Q: What does LAK on r2SCAN geometries give for an O atom (bonded to 3 Ga and 1 Zn; to 3 Ga without the defect; 3.27 Å from the defect) at interstitial H (charge +1; as a hydroxyl; nearest metals Zn at 2.5 Å, Ga at 2.5 Å, Zn at 2.5 Å, Zn at 2.6 Å and Ga at 2.8 Å) in amorphous Ga-Zn-O with Ga:Zn = 1:1 (remark: such values missed their lab check; a learned potential made the glass; includes a lasting rearrangement of the glass; the sign means little, as η is near 1)?
A: The quadrupole coupling C_Q of ¹⁷O is -3.18 MHz.

Q: What does r2SCAN with semicore states give for an O atom (bonded to 2 Ga and 1 Zn at 1.82 to 1.94 Å) in non-crystalline In–Ga–Zn oxide with [In]:[Ga]:[Zn] = 1:3:6 (quenched sample no. 8, free of defects) (remark: such values missed their lab check; a learned potential made the glass)?
A: The quadrupole coupling C_Q of ¹⁷O is 4.27 MHz.

Task: estimate the HSE06 on r2SCAN geometries result for an O atom (bonded to 4 In; 3.09 Å from the defect) at an O vacancy holding two H (charge +2; as one H on metal and a hydroxyl; the missing O was bonded to 3 In; nearest metals In at 2.0 Å, In at 2.3 Å, In at 2.7 Å, Zn at 2.8 Å and In at 3.5 Å) in amorphous In-Zn-O with In:Zn = 5:1 (remark: such values missed their lab check; a learned potential made the glass).
Answer: quadrupole coupling C_Q of ¹⁷O -2.03 MHz

Q: What does HSE06 on r2SCAN geometries give for an O atom (bonded to 1 In and 2 Ga; 2.26 Å from the defect) at interstitial H (charge -1; as a hydroxyl; nearest metals Ga at 2.3 Å, Ga at 2.5 Å, Ga at 2.6 Å, Zn at 2.6 Å and In at 2.6 Å) in non-crystalline In–Ga–Zn oxide with [In]:[Ga]:[Zn] = 2:1:2 (remark: such values missed their lab check; a learned potential made the glass; metals trap two of the electrons, and in HSE06 such forms are almost never as stable as charge +1; includes a lasting rearrangement of the glass)?
A: The quadrupole coupling C_Q of ¹⁷O is 6.34 MHz.

Q: What does LAK on r2SCAN geometries give for an O atom (bonded to 3 Ga; 3.00 Å from the defect) at an O vacancy holding two H (charge +2; as one H on metal and a hydroxyl; the missing O was bonded to 3 Ga; nearest metals Ga at 1.8 Å, Ga at 2.1 Å, Ga at 2.1 Å, Ga at 3.1 Å and Ga at 3.6 Å) in amorphous In-Ga-O with In:Ga = 1:5 (remark: such values missed their lab check; a learned potential made the glass)?
A: The quadrupole coupling C_Q of ¹⁷O is 2.35 MHz.

Task: estimate the r2SCAN with semicore states result for an O atom (bonded to 4 In at 2.09 to 2.60 Å) in amorphous In-Ga-Zn oxide (In:Ga:Zn = 10:1:1) (defect-free, quenched sample 6) (remark: such values missed their lab check; a learned potential made the glass).
Answer: quadrupole coupling C_Q of ¹⁷O -2.19 MHz

Task: estimate the r2SCAN meta-GGA result for an O atom (bonded to 2 In and 1 Ga; 1.96 Å from the defect) at an O vacancy (charge +2; the missing O was bonded to 1 In and 2 Ga; nearest metals In at 2.3 Å, Ga at 2.3 Å, Ga at 2.4 Å, In at 2.9 Å and In at 3.4 Å) in non-crystalline In–Ga–Zn oxide with [In]:[Ga]:[Zn] = 3:2:1 (remark: such values missed their lab check; a learned potential made the glass; includes a lasting rearrangement of the glass; the sign means little, as η is near 1).
Answer: quadrupole coupling C_Q of ¹⁷O 5.52 MHz and field-gradient asymmetry η 0.90

Q: What does r2SCAN with semicore states give for an O atom (bonded to 1 In, 2 Ga and 1 Zn at 1.87 to 2.57 Å) in non-crystalline In–Ga–Zn oxide with [In]:[Ga]:[Zn] = 2:1:3 (quenched sample no. 6, free of defects) (remark: such values missed their lab check; a learned potential made the glass)?
A: The quadrupole coupling C_Q of ¹⁷O is 3.26 MHz.

Task: estimate the r2SCAN with semicore states result for an O atom (bonded to 3 In and 1 Zn at 2.11 to 2.22 Å) in amorphous In-Zn oxide (In:Zn = 2:1) (defect-free, quenched sample 7) (remark: such values missed their lab check; a learned potential made the glass).
Answer: quadrupole coupling C_Q of ¹⁷O 2.84 MHz

Task: estimate the r2SCAN meta-GGA result for an O atom (bonded to 3 Ga; 1.52 Å from the defect) at an O vacancy (charge +2; the missing O was bonded to 1 In and 2 Ga; nearest metals Ga at 1.7 Å, Ga at 1.8 Å, In at 2.1 Å, Ga at 2.9 Å and Ga at 3.2 Å) in amorphous In-Ga-O with In:Ga = 1:1 (remark: such values missed their lab check; a learned potential made the glass; includes a lasting rearrangement of the glass).
Answer: quadrupole coupling C_Q of ¹⁷O 4.58 MHz and field-gradient asymmetry η 0.43

Q: What does HSE06 on r2SCAN geometries give for an O atom (bonded to 2 In and 1 Ga; 3.72 Å from the defect) at interstitial H (charge -1; as H on metal; nearest metals In at 1.7 Å, Ga at 2.6 Å, In at 2.8 Å, In at 3.0 Å and In at 3.4 Å) in amorphous In-Ga oxide (In:Ga = 2:1) (remark: such values missed their lab check; a learned potential made the glass; usually not the lowest form at this charge; includes a lasting rearrangement of the glass)?
A: The quadrupole coupling C_Q of ¹⁷O is 4.95 MHz.

Q: What does r2SCAN meta-GGA give for an O atom (bonded to 3 In and 1 Zn; 3.33 Å from the defect) at interstitial H (charge -1; as a hydroxyl; nearest metals In at 2.5 Å, In at 2.7 Å, In at 2.8 Å, In at 2.8 Å and In at 3.1 Å) in amorphous In-Zn-O with In:Zn = 1:1 (remark: such values missed their lab check; a learned potential made the glass; it may ionize in a larger cell; metals trap two of the electrons, and in HSE06 such forms are almost never as stable as charge +1)?
A: The quadrupole coupling C_Q of ¹⁷O is -2.74 MHz and the field-gradient asymmetry η is 0.62.